Calculated properties

Compound & Space group & System & Functional & Remark & Result \\
\hline
Ag1 Cu1 Sn1 & No. 129 & - & PET-OMat-S (machine-learned potential) & - & lowest zone-center optical phonon frequency (negative if imaginary) 48.20 cm^-1 \\
Mn2 Se4 Sn1 & No. 10 & - & DFT-HSE06 & - & average volume per atom 23.4 Å3/atom \\
O4 Pt1 Se1 & No. 82 & - & DFT-PBEsol & doubtful & total (electronic + ionic) dielectric constant 9.0 \\
Ag1 Fr1 Hg1 S2 & No. 119 & - & TPSS & - & average volume per atom 27.7 Å3/atom \\
In2 N5 Sc2 Y1 & No. 166 & (0001)-plane biaxial strain: -1.5% & PET-OMAD-S+D3(BJ) (machine-learned potential) & - & energy difference ΔE with respect to the unstrained lattice 7.213 meV atom⁻¹; ⟨σ$_{∥}$⟩ (tension positive) -6.575 GPa \\
Ag1 Hg2 In1 S3 Se1 & No. 8 & - & MACE-MPA-0+D3(BJ) (machine-learned potential) & - & average volume per atom 26.1 Å3/atom \\
Hg1 Mg3 S3 Se1 & No. 160 & - & DFT-HSE06 & - & calculated minimum direct band gap 2.090 eV \\
MgAg2SiSe4 & I-42m & - & SCAN & - & E$_{form}$ -0.57 eV per atom \\
Nb1 Os1 P1 & No. 216 & - & revTPSS & - & average volume per atom 16.8 Å3/atom \\
Au2 H1 P1 S4 & No. 1 & (001) in-plane biaxial strain of +3%, no out-of-plane cell relaxation & DFT (LDA) & - & calculated VBM–CBM gap 2.32 eV \\
Ag1 Au1 Cs6 O2 & No. 187 & - & LAK & doubtful: it includes the strain energy of another functional's geometry & E$_{form}$ -0.89 eV per atom \\
Zr4C2AsSe & P-6m2 & - & DFT-r2SCAN & - & DOS within ~0.2 eV of E$_{F}$ 0.367 states/eV per atom \\